Simulation summary

SnSi2 in I41/amd
functional: DFT-HSE06
theoretical minimum direct energy gap: 0.616 eV

Rb4HI2Cl in Cmmm
functional: MACE-MPA-0 (machine-learned potential)
remark: doubtful: the cell and its end members may not have kept one structure
enthalpy of mixing ΔH_mix from the Cmmm end members Rb4HCl3 and Rb4HI3: 33.13 meV per atom

CaLa2ZrO6 in R3, no. 146
functional: DFT-HSE06
theoretical minimum direct energy gap: 6.206 eV

MgSbAs in Pna21
functional: DFT-PBEsol
E_form: -0.15 eV/atom

half-Heusler NbIrGe in F-43m
functional: r2SCAN+SOC
E_form: -0.71 eV/atom

RbTlHfF6 in P312, no. 149
functional: SCAN
theoretical minimum direct energy gap: 5.502 eV

TiSi4C5 in Imm2, no. 44
functional: DFT-r2SCAN
Debye temperature derived from elastic moduli: 941.8 K

Au2B in P63/mmc
functional: DFT-PBEsol
remark: without LO-TO splitting
ω_max(Γ): 417 cm⁻¹

MgZn5Se2Te4 in P3m1, no. 156
functional: DFT-r2SCAN
lowest Γ-point phonon frequency excluding acoustic modes (imaginary reported as negative): 25.20 cm⁻¹
κ_l,avg (300 K): 9.209 W/m-K
lattice thermal conductivity κ_⊥ (normal to c) at 300 K: 10.39 W/m-K
average lattice thermal conductivity of the isotopically pure crystal at 300 K: 9.586 W/m-K

Pb3SiGe8 in P1, no. 1
functional: PET-OMat-S (machine-learned potential)
transverse elastic wave velocity in the polycrystal: 2.084 km s⁻¹
Debye temperature derived from elastic moduli: 227.3 K

LiThNSe in R-3m, no. 166
functional: r2SCAN+D4
lowest Γ-point phonon frequency excluding acoustic modes (imaginary reported as negative): 83.61 cm⁻¹
average ε_∞: 6.115
n_avg (long-wavelength limit, mean over directions): 2.473
double refraction (n_e − n_o): -0.042

Hf2SnSiO8 in I-4m2
functional: MACE-MPA-0 (machine-learned potential)
remark: doubtful: the cell and its end members may not have kept one structure
enthalpy of mixing ΔH_mix from the I41/amd end members HfSiO4 and HfSnO4: 23.45 meV per atom